{"compound": "RuCo2NiSi8", "space_group": "Cm, #8", "system": "+2.25% shear strain between [001] and [010]", "method": "PBEsol", "near-Fermi-level density of states (DOS, window half-width ≈ 0.4 eV) [states/eV per atom]": 0.351, "shearing stress [GPa]": 1.406}
{"compound": "RhO2", "system": "sheet, +2% biaxial strain in its plane", "method": "PBE", "work function [eV]": 6.94}
{"compound": "Ba2HfPbO6", "space_group": "I4/m, #87", "method": "optB88-vdW", "electron band mass [m_e]": 0.36}
{"compound": "ordered Zr0.5Ti0.5Se2", "space_group": "P-4m2, #115", "system": "at 1 GPa", "method": "PBE", "remark": "doubtful", "near-Fermi-level density of states (DOS, window half-width ≈ 0.2 eV) [states/eV per atom]": 0.115}
{"compound": "RuWCN", "space_group": "Pmm2", "method": "LDA", "magnetization M [μB/atom]": 0.00}
{"compound": "Y2O3", "space_group": "P-3m1, #164", "system": "on the lattice of Gd2O3", "method": "HSE06", "calculated direct gap Eg,dir [eV]": 5.591, "observed": "unstrained Y2O3 (Ia-3): band gap = 5.7 eV"}
{"compound": "PbCo2ZrO6", "space_group": "P4/mmm", "system": "on the lattice of BaCo2ZrO6", "method": "PBEsol", "remark": "doubtful", "near-Fermi-level density of states (DOS, window half-width ≈ 0.2 eV) [states/eV per atom]": 0.511, "spin polarization near the Fermi level [%]": -19.71, "maximum site-projected spin moment [Bohr magnetons]": 0.116}
{"compound": "ordered W0.5Mo0.5Se0.25Te1.75", "space_group": "Pm, #6", "system": "-1% biaxial strain in the (001) plane", "method": "PBE+D3(BJ)", "near-Fermi-level density of states (DOS, window half-width ≈ 0.4 eV) [states/eV per atom]": 0.327, "strain energy per atom [meV per atom]": 1.869, "avg. in-plane stress (+ = tension) [GPa]": -1.308}